First-principles data

1. V3MgSr4O13 (P2_1/m): r2SCAN+U site magnetic moment (max.) 0.81 Bohr magnetons, spontaneous magnetization 0.00 T, magnetic energy difference ΔE = E_other − E_FM (lowest-energy other order) -2 meV per magnetic atom
2. RhLa3C4 (Immm), (112) facet: r2SCAN+rVV10 E_vac − E_F 2.5 eV
3. Sn3Ag2Ni (P6_3/mmc), (10-13) facet, treated as non-magnetic: r2SCAN+rVV10 surface energy σ 0.9 J m-2
4. InRh12Sb10Se13 (P3), (10-11) surface: r2SCAN+rVV10 surface energy σ 1.1 J m-2
5. W2MgCaO8 (C2/m): HSE06 calculated minimum vertical gap between the valence and conduction bands 5.95 eV, D_calc 5.08 g/cm^3, decomposition energy (negative if stable) 58 meV/atom
6. SrSiN2 (I-42d): r²SCAN E_b (hydrogenic donor) 114.02 meV, hydrogenic donor radius 4.6 Å, static permittivity ε_s in the screened Coulomb potential of a point charge 14.2
7. AlGaP2 (I-42d): r²SCAN magnetic moment per atom 0.0 μB/atom
8. Pd6BaO8 (Fm-3m), (111) facet, slab: large: the study of adsorption in BEEF-vdW (on RPBE's structures) σ(E_ads) of OH from the BEEF-vdW ensemble 0.19 eV, σ(E_ads) of OOH from the BEEF-vdW ensemble 0.42 eV, BEEF-vdW error estimate for the adsorption energy of OH relative to that of OOH 0.24 eV